Computed values

[r2SCAN+D3(BJ)] dehydroxylated pyrophyllite (Al₂Si₄O₁₁) (P1̄, #2), +1.5% uniaxial strain along [010], other dimensions held (remark: without LO-TO splitting): highest optical phonon frequency at Γ = 1128 1/cm
[r²SCAN] Hf₃Al₂B₄ (R32, #155), -1.6% uniaxial strain along [1-100] (remark: without LO-TO splitting): highest optical phonon frequency at Γ = 773 1/cm
[r²SCAN] Na₂TlPSe₄ (I4̄2m, #121): mean atomic volume = 28.4 Å3/atom
[mBEEF] Cs₂RbInI₄ (P2/m, #10): theoretical Eg (direct) = 3.636 eV
[GGA-PBEsol] MoPd₂Zn (I4/mmm, #139): ρ_calc = 10.86 g/cm³, mean NN distance = 2.700 Å, a = 3.818 Å, lattice parameter c = 7.849 Å, mean distance d_avg of the 12 nearest atoms from the Mo site = 2.725 Å
[PET-MAD-S 1.6 (machine-learned potential)] Ba₂SrMgAg₂ (I4/mmm, #139): polycrystalline shear modulus in the Voigt-Reuss-Hill approximation = 12.85 GPa, E_VRH = 33.11 GPa, highest Gamma-point phonon wavenumber of the calculated cell = 162.4 1/cm, ΔE_mix vs. P4/mmm Ba₃MgAg₂ and P4/mmm Sr₃MgAg₂ = 1.485 meV atom⁻¹, νH = 0.289, longitudinal sound velocity vl (polycrystalline) = 2.991 km/s
[GGA-PBEsol] CsScS₂ (P6₃/mmc, #194), at 1.5 GPa: static k value = 14.3
[rVV10] Cu2VS4 (P-42m): electronic density of states near the Fermi level (within about 0.2 eV) = 0.811 states/eV per atom, polycrystalline shear modulus in the Voigt-Reuss-Hill approximation = 11.42 GPa, E_VRH = 30.31 GPa, elastic tensor component C11 = 94.37 GPa, elastic tensor component C12 = 14.62 GPa, elastic tensor component C13 = 13.75 GPa
[GGA-PBEsol] LaPt₂Ga (R3̄m, #166) (remark: without LO-TO splitting): highest optical phonon frequency at Γ = 207 1/cm
[SevenNet-l3i5 (machine-learned potential)] Ti₆AgIn (Pm3̄, #200): mean atomic volume = 17.5 Å3/atom
[PBEsol+DMFT] NiP₂O₆ (C2/m, #12), on the lattice of NiV2O6: theoretical band-gap energy = 2.37 eV
[WC] LaGa₃Al₂ (P3̄m1, #164): electronic density of states near the Fermi level (within about 0.2 eV) = 0.296 states/eV per atom